Calculated properties

Crystal	Symmetry	Case	Method	Remark	Result
W in place of one Al atom in the top plane of the Al-terminated NiAl(100) surface	-	-	RPBE on rescaled rev-vdW-DF2 geometries	the same calculation in rev-vdW-DF2 missed its lab check on pure metals	energy change on moving the impurity to this site from an equivalent site 5.7 Å below the surface 0.17 eV
metal–ligand bond scission on Ir(211) (Ir(cyclo[C(CHCH3)CHCHCHCH])(cod)* → Ir(cod)* + cyclo[C(CHCH3)CHCHCHCH]*)	-	cod: 1,5-cyclooctadiene	RPBE//rev-vdW-DF2	an adsorbate's ring lies on the surface, and has nearly left its metal	forward activation barrier from the adsorbed reactant 0.63 eV
Ge(001)-(2×1) slab with the remaining surface sites passivated by chlorine	-	band of the Ge-H stretch of GeH bonded to three Ge (one mode per cell) at the reacting site after the step SiH4(g) → SiH3* + H* (at the two atoms of one dimer (bare Ge and bare Ge)), supercell cross-section 2.6 nm²	rev-vdW-DF2	not checked against measurements; the product may have lower forms	out-of-plane IR intensity per cell 3.7 km/mol
4H-SiC	P63mc	vacancy of Si next to interstitial F, 4H polytype, charge -1, Cs symmetry	PBEsol at r2SCAN's lattice	the ground state's spin is unsure	F–C bond length at the defect 1.436 angstrom
monoclinic ZrO2	-	complex formed by Si substituting for Zr and La substituting for Zr, charge -1, C1 symmetry, atom: the defect's Si, with 4 O as neighbours	r2SCAN meta-GGA	-	on-site IFC along the stiffest principal axis (rest of the lattice fixed) 42.0 eV/Å²; second-largest eigenvalue of the single-atom Hessian (all other atoms frozen) 40.3 eV/Å²; on-site force constant along the softest direction (all other atoms fixed) 32.2 eV/Å²
amorphous In-Zn mixed oxide with a molar In-to-Zn ratio of 1:5	-	O atom (neighbours Zn at 1.87 Å (which has 5 O), Zn at 1.94 Å (4 O), In at 2.19 Å (5 O), In at 2.32 Å (4 O); 4.29 Å from the defect) at an O vacancy holding one H (charge 0; as H on metal; the missing O was bonded to 2 In and 1 Zn; nearest metals Zn at 2.0 Å, In at 2.1 Å, In at 2.6 Å, Zn at 2.8 Å and Zn at 3.0 Å)	HSE06 on r2SCAN geometries	not checked against measurements; a learned potential made the glass; it may ionize in a larger cell; this form is never the stable one in HSE06	¹⁷O isotropic hyperfine coupling constant -47.2 MHz; ¹⁷O hyperfine principal value (smallest in magnitude) -37.9 MHz; principal value of A(¹⁷O) with the second-largest magnitude -38.0 MHz; largest-magnitude principal value of the ¹⁷O hyperfine tensor -65.6 MHz
CoH(PF3)4* dissociation to Co(PF3)4* + H* on the Co/Si termination of CoSi(100), H-precovered at 10.2 nm⁻²	-	cell cross-section 1.56 nm^2	harmonic transition-state theory on optB88-vdW//rev-vdW-DF2	the same calculation in rev-vdW-DF2 missed its lab check on clean surfaces' barriers; the barrier may be too high, as the path starts above the reactants' lowest state; no saddle, and the path may rise further; may be too fast, as any rise to the separated fragments isn't counted	log10 k_f(200 °C) in s⁻¹ 7.2; log10 k_f(300 °C) in s⁻¹ 8.0; log10 k_f(400 °C) in s⁻¹ 8.7; common logarithm of the reaction probability per surface collision from the gas phase at 300 °C, layer blocking not included -3.0
amorphous In-Ga-Zn oxide (In:Ga:Zn = 1:4:1)	-	In atom (bonded to 5 O; to 6 O without the defect; 3.43 Å from the defect) at interstitial H (charge -1; as H on metal; nearest metals Zn at 1.7 Å, In at 1.8 Å, Ga at 2.8 Å, Ga at 2.9 Å and Ga at 3.4 Å)	HSE06 on r2SCAN geometries	such values missed their lab check, which had only other elements; a learned potential made the glass; usually not the lowest form at this charge	¹¹⁵In quadrupole coupling C_Q (eQV_zz/h) -367 MHz
clean silicon (111) surface with its 2×2 adatom–rest-atom reconstruction	-	C atom (in CH3AlCl; bonded to 3 H and Al) of reacted AlMe2Cl (split into CH3AlCl (on Si) and CH3 (on Si)), adsorbed at a surface density of 0.65 × 10¹⁴ per cm²	PBEsol ΔSCF on r2SCAN+rVV10 geometries	not checked against measurements; the real surface's full reconstruction is left out; other products may be lower	C 1s XPS chemical shift vs. gas-phase Al(CH3)2Cl (its C bonded to 3 H and Al) -1.40 eV
Ga_Si near the a-SiO2/a-InGaZnO4 interface	-	distance to interface 2 = 1.0 Å, in a-SiO2, O coordination number 4	HSE06 hybrid DFT	one site in one model; this method missed its lab check	isotropic 17O hyperfine splitting constant of the atom bearing the most spin density, in the 0 charge state -64.4 MHz
amorphous SiOCN with 11% H (modelled as Si40O40N18C10H14)	-	reaction Si-C + HCl → Si-Cl + H-C of one molecule with one Si-C bond, at one 2.03 Å bond picked for a low transition state, with the attacked Si bonded to 1 O, 1 N and 2 C, and the leaving C to 4 Si at angles of 99°, 115° and 116° to the bond	r2SCAN on r2SCAN+rVV10 geometries	the same calculation in r2SCAN+rVV10 missed its lab check on reaction energies; the glass is a bond-switching model	product-state energy with the free molecule plus empty glass as the zero of energy (negative = more stable) 0.22 eV
AlN	-	Pd substituting for Al, q = -3, n_def = 1 × 10²⁰ cm⁻³, no scattering by free carriers	r2SCAN + T-matrix and Boltzmann transport	this method missed its lab check on dopants that give free carriers; the defect's scattering is probably a little low	average phonon-defect scattering rate at 2 THz due to force-constant changes only 0.99 ns⁻¹; average phonon-defect scattering rate at 3 THz due to force-constant changes only 21 ns⁻¹; average phonon-defect scattering rate at 4 THz due to force-constant changes only 28 ns⁻¹; average phonon-defect scattering rate at 6 THz due to force-constant changes only 170 ns⁻¹; average phonon-defect scattering rate at 8 THz due to force-constant changes only 190 ns⁻¹; average phonon-defect scattering rate at 12 THz due to force-constant changes only 190 ns⁻¹
fluorinated monoclinic HfO2(001), with 7.6 bridging F per nm², then modified (added HF: 0.9 per nm²)	-	recoil ejection of HfF from the surface, kick along the outward normal to the group HfF as a whole, which has 4 Hf-O and 2 Hf-F bonds to the surface and whose Hf lies 1.74 Å below the highest atom, 1.06 nm² cell at 0 K	r2SCAN molecular dynamics	not checked against measurements; may be off, as the trajectory didn't conserve energy well	estimated outward translational kinetic energy of emitted HfF3(OH) far from the surface, given a recoil of 14.12 eV 1.75 eV
rhenium cluster (n = 4) on a bare theta-phase TaN(0001) substrate with an tantalum-terminated surface	-	unreacted with the surface	DFT (PBEsol)	the same calculation in r2SCAN+rVV10 missed its lab check	flat-lying to heaped or upright conversion energy 2.37 eV
c-BN	-	complex formed by the H interstitial and a B-site vacancy, charge -1, spin 1/2, about Cs symmetry, nucleus: N with 4 B at 1.56 to 1.58 Å, 2.43 Å from the atom with the most spin	HSE06 hybrid DFT	-	p-orbital spin population in the atom's PAW sphere 0.031 electrons
β-ZrF4(100) with one added ZrF4 unit	-	ligand transfer F* + TiCl4 → Cl* + TiFCl3, which hands Cl to the added Zr atom (originally bonded to 6 F; already with 2 Cl in place of as many F), 1.54 nm² cell	HSE06-D3(BJ)//r2SCAN+rVV10	not checked against measurements	adsorption energy of the unreacted molecule (negative = exothermic) -0.86 eV; final-state energy before desorption, relative to the separated reactants -0.36 eV
2H-MoSe2	-	Bi substituting for Mo, growth conditions chosen to minimise the dopant's formation energy, chemical potentials of -1.09 eV (Bi) and -2.27 eV (Mo) referenced to the elements	r2SCAN+rVV10 with HSE06 band edges	not checked against measurements	defect formation energy of the +1 charge state for E_F at the valence band edge 3.87 eV; defect formation energy of the 0 charge state for E_F at the valence band edge 3.96 eV; defect formation energy of the -2 charge state for E_F at the valence band edge 5.62 eV; defect formation energy of the -3 charge state for E_F at the valence band edge 7.09 eV
amorphous In-Ga mixed oxide with a molar In-to-Ga ratio of 1:2	-	O atom (neighbours Ga at 1.75 Å (which has 3 O), In at 2.15 Å (5 O), In at 2.26 Å (7 O); 2.79 Å from the defect) at an O vacancy (charge +2; the missing O was bonded to 2 Ga; nearest metals Ga at 2.2 Å, Ga at 2.7 Å, Ga at 2.9 Å, In at 3.4 Å and In at 3.5 Å), 1 eV broadening applied, energy calibrant: measured ZnO peak	LAK with a full core hole on r2SCAN geometries	such values missed their lab check; a learned potential made the glass	position of the 5th of 7 absorption peaks at the O K edge 540.2 eV; position of the 6th of 7 absorption peaks at the O K edge 543.5 eV; position of the 7th of 7 absorption peaks at the O K edge 546.5 eV
monolayer SiS (SnS type)	-	diagonal-displacement phase, variable-cell relaxed	DFT (PBEsol)	not checked against measurements; the gap closes away from the polar form, so it's sensitive to the k-mesh; the gap closes, so it's sensitive to the k-mesh	relative energy (polar phase set to zero) 140.08 meV per 4-atom cell
amorphous In-Ga mixed oxide with a molar In-to-Ga ratio of 1:1	-	Ga atom (bonded to 5 O; 3.04 Å from the defect) at interstitial H (charge +1; as a hydroxyl; nearest metals Ga at 2.4 Å, In at 2.6 Å, In at 2.6 Å, In at 2.7 Å and In at 2.9 Å)	r2SCAN meta-GGA	not checked against measurements; a learned potential made the glass; without the cell's charged background, about 0.2 eV higher per unit of positive charge; with the core hole its sign may differ	Ga 1s binding energy shift without final-state effects, relative to the Ga average in the defect-free film -0.12 eV; Ga 1s binding energy shift in the initial-state approximation, relative to the same atom without the defect 0.10 eV
transition state of the gas-phase protolysis Si(CH3)(N(CH3)2)(OCH3)2 + CH3OH → Si(N(CH3)2)(OCH3)3 + CH4	-	reaction path with spin multiplicity 1	ωB97X-D3(BJ)	-	bond-forming H···C distance 1.37 angstrom; H–C Mayer bond order (forming bond) 0.44
theta-Al2O3	-	complex formed by N substituting for O and N substituting for O, charge +1, spin 1/2, on the O site with 3 Al at a mean 1.79 Å and the O site with 3 Al at a mean 1.79 Å, about C2h symmetry, nucleus: O with 3 Al at 1.75 to 1.89 Å, 2.98 Å from the atom with the most spin, mean of 4 alike	r2SCAN on HSE06 geometries	this charge is never the stable one; in a test radical the isotropic part was over 25% off the all-electron value	isotropic ¹⁷O HFCC -4.50 MHz; electron–nuclear dipolar coupling constant T for ¹⁷O (A∥ = A_iso + 2T) -2.32 MHz
Hf0.5Zr0.5O2 (polar orthorhombic Pca2₁) doped with Be on 3.12% of the cation sublattice and charge-balanced by vacancies on 1.56% of O sites	-	film orientation (001), 0% biaxial strain, single quasi-random Zr16Hf15BeO63 supercell, lowest unconstrained path located for switching 32 formula units	HSE06 on r2SCAN+rVV10 geometries	-	calculated band gap (at the transition state) 5.55 eV
shorted FeCAP made of (001)-oriented Pca21 HfO2 and Mo(110) electrodes	-	8 cation planes thick, bcc Mo strained to fit the film, abrupt single-domain model, polarization counted from cubic fluorite, with 1/2 O added for each outermost cation at its top interface, at the top electrode	PBEsol on r2SCAN+rVV10 geometries	the same calculation in r2SCAN+rVV10 missed its lab check; includes any change in the interface's bonding	ferroelectric modulation of the electron barrier height (polarisation away from minus towards the electrode) 0.07 eV
Co(CO)2 on Al/Co-terminated CoAl(110) with 5.5 preadsorbed AlCl per nm²	-	cell cross-section 0.91 nm^2	RPBE//rev-vdW-DF2	the same calculation in rev-vdW-DF2 missed its lab check on clean surfaces; the layer rearranges into a higher form than its reference, and a lower one may exist	ΔE_f [Co(s), CH4(g), H2O(g), H2(g) reference] 2.80 eV
Cu	Fm-3m	foreign Co atom on the (100) crystal face, stepped (9 -1 1) surface without reconstruction, 11.4 Å terraces, steps parallel to [011], one first-layer Cu at the terrace center replaced by Co for every 7.6 Å of step	DFT (PBEsol)	converged only to about 0.04 eV	work function minus that of the bare surface 0.05 eV
amorphous In-Zn mixed oxide with a molar In-to-Zn ratio of 2:1	-	Zn atom (bonded to 4 O; to 5 O without the defect; 2.26 Å from the defect) at interstitial H (charge +1; as a hydroxyl; nearest metals Zn at 2.3 Å, In at 2.6 Å, In at 2.7 Å, In at 2.8 Å and In at 3.0 Å)	LAK on r2SCAN geometries	such values missed their lab check; a learned potential made the glass	electric quadrupole interaction constant C_Q(⁶⁷Zn) 30.8 MHz
elementary step MoOBr3* + * → MoBr3* + O* on Mo5Si3(110) with Si termination	-	-	harmonic transition-state theory on optB88-vdW//rev-vdW-DF2	the same calculation in rev-vdW-DF2 missed its lab check on barriers	log10 k_f(200 °C) in s⁻¹ 10.3; log10 k_f(300 °C) in s⁻¹ 10.7; log10 k_f(400 °C) in s⁻¹ 11.1; log10 k_b (s⁻¹ per site, unit coverages) at 300 °C -0.4
dissociation of MoCl3* into MoCl2* and Cl* on the Si-terminated Mo3Si(110) surface precovered with 17.7 Si atoms/nm²	-	cell cross-section 1.35 nm^2	RPBE//rev-vdW-DF2	this method puts whole depositions too far uphill; the surface itself rearranges; an adsorbed state may be short-lived; the search may have missed a lower arrangement of the layer	ΔE_r (each adsorbed species calculated separately) -0.71 eV
supported Sn_2 cluster on bare β-phase Si3N4(0001)	-	lowest total energy among the structures sampled, no cluster-surface reaction	DFT (PBEsol)	the same calculation in r2SCAN+rVV10 missed its lab check; the surface is metastable, as it has a lower form	island binding energy per atom with respect to well-separated adatoms (> 0 if bound) 0.23 eV; E_detach (one atom to an isolated adatom) 0.45 eV
gaseous Cu(NH3)	-	name: amminecopper	ωB97M-V//ωB97X-D3(BJ)	not checked against measurements	adiabatic electron affinity (AEA) with the anion as a loose complex of fragments 0.81 eV; anion vertical detachment energy (anion consists of loosely bound fragments) 1.33 eV
polar orthorhombic (Pca21) Hf0.5Zr0.5O2 with Al on 3.12% of the cation sites, Gd on 3.12% of the cation sites and compensating vacancies on 1.56% of the O sites	-	stress-free, one quasi-random Hf15Zr15AlGdO63 cell, uniform polarization reversal through the tetragonal structure	r2SCAN+rVV10	not checked against measurements	energy barrier for polarization reversal 39.5 meV per formula unit; ΔE(reversed − initial), same dopant site occupancy 10.7 meV per formula unit; P_s = ΔP/2 along the c axis 47.3 μC/cm2